Computed values

- In3P2As(100) (C2), 18.9 Å film: HSE06 IP 5.45 eV
- ScGaAl(001) (Pnma), 7.9 Å film: HSE06 computed E_gap 0.00 eV
- NbTe2 (P-6m2): HSE06+D3(BJ) (remark: doubtful: it includes the strain energy of another functional's geometry) ΔHf -0.51 eV atom⁻¹
- HfCoSn (P-62c), neutral Sn-on-Co antisite (9-fold site), 36-atom cell, from the pure elements: PBEsol formation energy E_f 4.01 eV
- arsenic trioxide, Si_As defect (site 2 of 2) in a sheet, 1 in 8: PBEsol substitution energy E_sub -1.29 eV
- Rb2CrH5 (P4/mmm), neutral Rb vacancy, 32-atom cell, from the pure elements: PET-OMat-S (machine-learned potential) (remark: not the ground state) formation energy E_f 2.12 eV
- HfTi2VN4 (P4mm), O_N defect (next to 1 Hf and 5 Ti), 1 in 16: r2SCAN a 3.047 Å, unit-cell parameter c 8.601 Å, mean distance between the dopant and its 6 nearest neighbours 2.272 Å, per-atom volume change ΔV/V0 0.350 %
- In3Se2S (C2/m), P_S defect, 1 in 6: HSE06+D3(BJ) (remark: doubtful: it includes the strain energy of another functional's geometry) substitution energy E_sub 2.29 eV